Computed values

IGZO (space group No. 160), Si(In), ordered model, charge +1
functional: HSE06 (partly with r²SCAN force constants) + T-matrix
remark: not checked against measurements; the defect's scattering is probably a little low; a charged defect's resonance can depend on the cell's size; the real, disordered material conducts heat much less well
frequency of the lowest phonon-scattering resonance, sharp or broad, determined from scattering phase shifts: 2.7 THz

the reaction MoCp(CO)2(NO)(g) + 4 H2(g) → Mo(s) + HCN(g) + 3 CO(g) + 3 CH4(g)
functional: rev-vdW-DF2
remark: this method missed its lab check, putting depositions too far uphill
electronic energy change of the reaction, ΔE: -0.31 eV
reaction free energy at 200 °C with each gas at 1 bar: -1.76 eV
reaction free energy at 300 °C with each gas at 1 bar: -2.14 eV
reaction free energy at 400 °C with each gas at 1 bar: -2.49 eV

the reaction Co(iPr-amd)2* → Co(iPr-amd)* + iPr-amd* on Co/Si-terminated CoSi(100) precovered with 1.9 N(CH3)2 per nm², 1.56 nm² cell, iPr-amd: N,N'-diisopropylacetamidinate
functional: harmonic transition-state theory on rev-vdW-DF2
remark: this method missed its lab check on clean surfaces' barriers; the barrier may be far too high, as the path may not begin at the reactant's lowest pose; the surface itself rearranges; the layer rearranges into a higher form than its reference, and a lower one may exist; only an estimate, as no saddle converged; may be too fast, as any rise to the separated fragments isn't counted
log10 of the reactive sticking coefficient at 300 °C, neglecting site blocking by the layer: -7.7

an O vacancy near the interface of amorphous HfO2 on monolayer WSe2, 6.3 Å into the amorphous HfO2 from interface 1, total charge 0, reaction: among the atoms of the O vacancy + H2, a step that breaks Hf-O, Hf-O, Hf-O and Hf-H and forms Hf-H and Hf-O
functional: HISS
remark: one path at one site in one model; a more direct path may be much lower; not checked against measurements
reverse energy barrier: 0.33 eV

alpha-aluminum(III) oxide, nearest-neighbor La(Al)–Ga(Al) pair, charge 0, atom: O with 2 Al at 1.84 to 1.94 Å, 1 Ga at 1.88 Å and 1 La at 2.46 Å, 1.9 Å from the defect
functional: r2SCAN
QTAIM atomic charge of O in the ground state: -1.51 e
Δq_Bader(O) relative to the pristine bulk: 0.17 e

zinc-blende GaAs (space group F-43m), Ga on As's site, net spin 1 μB at charge -1 and 0 μB at charge -2
functional: HISS + one-dimensional multiphonon theory with HSE06 coupling
remark: from an extrapolated curve; other routes probably dominate; such values missed their lab check badly, and real capture can be far faster
direct multiphonon hole capture cross-section at room temperature, charge state -2: 5e-20 cm²

α-cristobalite SiO2(101) surface with 4.9 Si-CH3 groups per nm², etch step (*O)3Si(CH3) + HF(g) + NH3(g) → (*O)3SiF + CH4(g) + NH3(g) (HF replacing CH3, with NH3 as the proton's relay), 1.63 nm² cell
functional: r²SCAN+rVV10
energy of the highest occupied state of the initial slab, referenced to vacuum: -7.32 eV
vacuum-aligned LUMO level of the starting slab: -0.65 eV
change in outward dipole moment per cell from the initial surface to the transition state: 0.42 e Å

otherwise H-terminated 4H-SiC(11-20), band of the rock of SiH3 bonded to C (mixed with the motion of the slab's own bonds; the lower in wavenumber of 2 such; one mode per cell) at the reacting site after the step SiH4(g) → SiH3* + H* (at two bonded surface atoms (bare Si and bare C)), 1.1 nm² cell
functional: r²SCAN+rVV10
remark: not checked against measurements; the product may have lower forms; less sure, as it couples to atoms that were held
IR band intensity per simulation cell (electric field along the surface normal): 0.8 km/mol

vanadium aluminium carbide (space group No. 194), Sn(i)
functional: r2SCAN
remark: not checked against measurements; it pushes an atom of Al off its site
Sn defect formation energy (reference: elemental bulk Sn): 4.25 eV

hafnium(IV) silicate (space group No. 141), nearest-neighbor Vac(Hf)–F(O) pair, charge -1, C1 symmetry
functional: HSE06 at r²SCAN's lattice
d(F–Si) at the defect: 1.609 angstrom
oxygen–oxygen bond distance in the defect centre: 1.448 angstrom

a-In–Ga–Zn–O with cation ratio In:Ga:Zn = 2:1:1, Zn atom (bonded to 4 O at 1.91 to 2.12 Å), defect-free, quenched sample 8
functional: HSE06 on r²SCAN geometries
remark: such values missed their lab check; a learned potential made the glass; the sign means little, as η is near 1
⁶⁷Zn C_Q: -23.6 MHz

Au(111) bearing 0.9 terrace F per nm², etch step *AuF + *F → AuF2(g) (the Au is an adatom, and takes F from the terrace), 1.16 nm² cell
functional: rev-vdW-DF2//r²SCAN+rVV10
remark: not checked against measurements; its electronic state is in doubt; the open-shell product is less sure
ΔE_rxn (to separated products): 1.97 eV
product desorption energy: 2.44 eV

dipalladium silicide (space group No. 189), vacancy-assisted Mn migration, on Pd's site, paired with a vacancy of Pd
functional: r2SCAN
remark: not checked against measurements; activation energies built on it missed their lab check
migration energy in the (001) plane: 1.13 eV
upper limit on the migration energy for diffusion in all three dimensions: 1.36 eV
peak energy of the highest impurity–vacancy exchange step, measured from the most strongly bound impurity–vacancy pair: 0.69 eV

reaction Ni(dmap)2* → Ni(dmap)* + dmap* on Al/Ni-terminated NiAl(110) precovered with 1.8 dmap per nm², 1.64 nm² cell, dmap: 1-dimethylamino-2-propoxide
functional: r²SCAN+rVV10//rev-vdW-DF2
remark: the same calculation in rev-vdW-DF2 missed its lab check on clean surfaces' barriers; the layer rearranges into a higher form than its reference, and a lower one may exist; the search may have missed a lower arrangement of the layer; the clean surface was searched harder than the layer; DFT didn't follow the whole path; it binds differently on the clean surface; the clean surface's value is doubtful
transition-state energy relative to that on the clean surface, both referenced to the gas phase: 1.12 eV

bare Ag(111), ordered monolayer of the thiol C7H8S (R-SH → RS* + ½ H2, R = benzyl), 3.97 molecules per nm², 2 per cell
functional: r²SCAN+rVV10 on rev-vdW-DF2 geometries
remark: this kind of calculation missed its lab check; without the metal adatoms that real thiolates bind; such changes were mostly too negative
work function shift ΔΦ on coating: -0.53 eV

binding of C10H12N2O8⁴⁻ to [Cr(H2O)6]³⁺ in water to give [Cr(C10H12N2O8)]⁻ and 6 H2O, ligand, in any protonation state: ethylenediaminetetraacetate
functional: PBE0-D3(BJ)/SMD//B3LYP-D4 with no outer waters
remark: the same calculation in ωB97M-V/SMD missed its lab check; the method's mean absolute error on like measurements is 10.0 log units
common logarithm of the equilibrium binding constant at 25 °C: 72.2